DFT results

Ge2ZrTiO6 (P4/mmm), at 8 GPa | mBJ | calculated band gap 2.20 eV
Ca3BaS (Pm-3m) | HSE06 | calculated band gap 0.00 eV
W₂Nb₂Se₇Te (Pm) | r2SCAN+rVV10 | calculated band gap 0.00 eV
Sr₂SbNbO₆ (P4/mmm) | HSE06 | calculated band gap 0.00 eV
Ca2TiGeN4 (I-4), -3% biaxial strain in the (001) plane | PBEsol | calculated band gap 2.76 eV
InGa5P3Sb3 (Cm) | PBE | calculated band gap 0.00 eV
Al₅Cl₉ (R3̄c), at 6 GPa | PBEsol | calculated band gap 1.75 eV
InPS₂Te₂ (C2), (001) biaxial strain, ε = -1% | GW (G0W0 from PBE) | calculated band gap 0.84 eV
GaScN₂ (P3m1), fixed GaAlN₂ cell | r²SCAN | calculated band gap 3.59 eV
InGaAl₂N₄ (P4̄2m), +6.75% shear deformation between [110] and [001] | GW (G0W0 from PBE) | calculated band gap 2.94 eV
HfTi₃Si₂Ge₂ (Pm) | revPBE | calculated band gap 0.00 eV
AlBAsSb (R3m), (0001) biaxial strain, ε = +1.5% | LDA | calculated band gap 0.00 eV
titanium orthosilicate (Cc) | HSE06 | calculated band gap 5.55 eV
ScAlIn2O6 (R3), -1.5% uniaxial strain along [0001] | PW91 | calculated band gap 2.66 eV
FeCo₃PtNi₃ (P4̄m2) | r²SCAN | calculated band gap 0.00 eV
CoAgInSb (Pmn2₁) | PW91 | calculated band gap 0.00 eV
W2S3Te (P3m1) | GLLB-SC | calculated band gap 0.72 eV
FeNiO₂ (P4/mmm) | LDA | calculated band gap 0.00 eV
W₁₀GeSi₅ (Fmm2) | PBEsol | calculated band gap 0.00 eV
SnGeSiS₆ (Cc), (001) biaxial strain, ε = -2% | HSE06@PBE | calculated band gap 2.75 eV
MgZnO₂ (P3m1) | SCAN | calculated band gap 2.24 eV [observed: Mg0.5Zn0.5O (alloy): band gap 4.5 eV (film, metastable solid solution)]
MgCdSSe (R3m), on the lattice of MgPbSSe | revPBE | calculated band gap 0.77 eV
WNbAl₁₀ (P312), -2% [0001] uniaxial strain | vdW-DF | calculated band gap 0.00 eV
In₃AlGa₂P₆ (P31m) | LDA | calculated band gap 0.97 eV